high-temperature monoclinic bismuth(III) phosphate was studied in r2SCAN, where its formation energy equals -2.09 eV/atom. Experimentally, BiPO4 (monoclinic, P21/c) has a formation enthalpy of -1173 kJ/mol, or -2.026 eV/atom. Within r2SCAN, monoclinic TlCrGeS4 (P2/m) is found to have a formation energy of -0.64 eV/atom. cubic Sr3PbO4 (Pm-3m) was studied in r2SCAN, where its formation energy equals -2.52 eV/atom. Within r²SCAN+rVV10, tetragonal LiAg2IBr2 (I-4m2) is found to have a formation energy of -0.77 eV/atom.